Calculated properties

According to r2SCAN+rVV10, trigonal Co1 F6 K6 Li1 O12 Ta4 (P$\bar{3}$m1) has a shear modulus of 70 GPa and a Young's modulus of 176 GPa.
According to DFT-r2SCAN, Ga1 P1 has a shear modulus of 58 GPa and a Young's modulus of 142 GPa. In experiments on Ga1 P1 (F-43m), the shear modulus is 56.5 GPa and the Young's modulus is 142.9 GPa (zincblende, isotropic polycrystal average).
At the DFT-r2SCAN level, hexagonal B1 Sc2 Sn3 Zr3 (P6$_3$/mcm) shows a shear modulus of 76 GPa and a Young's modulus of 182 GPa.
At the r2SCAN+rVV10 level, KICl2 (Pnma) shows a shear modulus of 6 GPa and a Young's modulus of 15 GPa.